Simulation summary

crystal & space group & system & method & remark & highest optical phonon frequency at Γ [cm-1] \\
\hline
SnTi$_{2}$ & #194 & -1.5% (0001) biaxial strain & HSE12 & without LO-TO splitting & 300 \\
In$_{4}$PbP$_{4}$Se & #160 & - & HSE06 hybrid DFT & without LO-TO splitting & 316 \\
Al$_{3}$As$_{2}$Bi & #44 & at the lattice parameters of Al$_{3}$As$_{2}$Sb & r2SCAN meta-GGA & without LO-TO splitting & 364 \\
Ti$_{2}$FeLiO$_{6}$ & #146 & - & r2SCAN meta-GGA & not the ground state; without LO-TO splitting & 736 \\
Cs2MgH4 & I4/mmm & - & r2SCAN meta-GGA & without LO-TO splitting & 1051 \\
ZnHg3Se2Te2 & Cmm2 & - & PET-OMAD-S (machine-learned potential) & without LO-TO splitting & 195 \\
Nb3Ir & Pm-3n & -0.5% biaxial strain in the (001) plane & HSE06 hybrid DFT & without LO-TO splitting & 336 \\
TaTiLaO$_{6}$ & #163 & -0.5% (0001) biaxial strain & r2SCAN meta-GGA & without LO-TO splitting & 760 \\
Zr$_{2}$Hf & #191 & - & DFT-LDA & without LO-TO splitting & 168 \\
ordered In$_{0.75}$Ga$_{0.25}$Sb & #215 & - & GGA-PBEsol & without LO-TO splitting & 193 \\
ordered Cs$_{0.5}$Rb$_{0.5}$SnF$_{3}$ & #38 & - & r2SCAN meta-GGA & without LO-TO splitting & 497 \\
Ge$_{3}$C & #164 & at the lattice parameters of Si$_{3}$C & GGA-PBEsol & without LO-TO splitting & 723 \\